1. Al2O3: α-Al2O3 with 1 Al and 1 H added, in charge state +2, structure c6bc84: PBEsol energy referenced to the starting point -2.94 eV
2. AlN: AlN with 2 C and 1 H added, structure 8a3ea8: PBEsol energy referenced to the starting point -0.41 eV
3. Si: the Si(001) surface with 1 Al and 3 N added, structure ada4a7: PBEsol energy referenced to the starting point 0.65 eV
4. ZrO2: monoclinic ZrO2 with 1 Nb added, and 1 O and 1 Zr removed, in charge state +1, structure 46653a: PBEsol energy referenced to the starting point -0.26 eV
5. defect formed in the 4H polytype of SiC by removing 1 C and inserting 3 O (charge state +2, geometry 312794): PBEsol energy referenced to the starting point -0.74 eV
6. CdTe: CdTe with 1 In and 1 P added, and 1 Cd and 2 Te removed, in charge state −2, structure 083f0c: PBEsol energy referenced to the starting point 0.00 eV
7. MgO: MgO with 2 B and 1 H added, and 3 Mg removed, in charge state −2, structure eed5be: PBEsol energy referenced to the starting point -0.02 eV
8. WSe2: monolayer WSe2 with 2 Nb added, and 1 Se and 2 W removed, structure b3330d: PBEsol energy referenced to the starting point -0.08 eV
9. MoS2: monolayer MoS2 with 1 Mo and 2 S removed, structure e1d464: PBEsol energy referenced to the starting point -1.01 eV
10. WS2: monolayer WS2 with 1 S and 3 H added, structure a9f74e: PBEsol energy referenced to the starting point -1.44 eV
11. SiO2: α-quartz with 2 B and 3 O added, in charge state −2, structure 8ac648: r²SCAN energy referenced to the starting point -1.36 eV
12. BN: monolayer hexagonal BN with 2 B removed, structure d5344b: PBEsol energy referenced to the starting point 2.32 eV
13. HfO2: monoclinic HfO2 with 4 O added, structure 8c8a4b: r²SCAN energy referenced to the starting point -0.81 eV
14. GaN: GaN with 2 N added, in charge state +1, structure b17563: r²SCAN energy referenced to the starting point 0.00 eV
15. Cu: the Cu(111) surface with 1 Cl, 2 Cu and 1 S added, structure 7a96c7: r²SCAN energy referenced to the starting point -0.69 eV
16. (0001)-oriented ruthenium surface with 1 B and 2 C as extra atoms (structure no. 954736): PBEsol energy referenced to the starting point -1.36 eV
17. In2O3: In2O3 with 4 F added and 1 O removed, in charge state −1, structure ad4485: PBEsol energy referenced to the starting point 0.03 eV
18. Ge: germanium with 1 B and 1 N added, and 3 Ge removed, in charge state −1, structure e9499f: PBEsol energy referenced to the starting point -0.49 eV
19. GaAs: GaAs with 1 As, 1 Zn and 1 H added, and 2 Ga removed, in charge state −2, structure 0713ad: PBEsol energy referenced to the starting point -3.12 eV